Simulation summary

Crystal	Case	Method	Remark	Binding energy (positive if bound) relative to 2 separate atoms of interstitial F 8.9 Å into the GaAs (Fermi level at the VBM of GaAs) [eV]	Binding energy (positive if bound) relative to 2 separate atoms of interstitial F 8.9 Å into the GaAs (Fermi level at mid-gap of GaAs) [eV]	Binding energy (positive if bound) relative to 2 separate atoms of interstitial F 8.9 Å into the GaAs (Fermi level at the CBM of GaAs) [eV]
regular As-As bond with added 2 F near the interface of Al₂O₃ on As-terminated GaAs(001)	in the GaAs, 1.0 Å away from interface 1 with Al₂O₃, top (001) face, arsenic termination	r2SCAN	one site in one model; the passivant doesn't stay bonded at the defect; the defect moves or rebonds away from this site; not checked against measurements	5.40	5.40	5.40